Simulation summary

Formula & Symmetry & Theory & Mean distance between the sodium site and the 3 closest atoms [angstrom] \\
\hline
Na2MoO2S2 & C2/c & HSE06 & 2.547 \\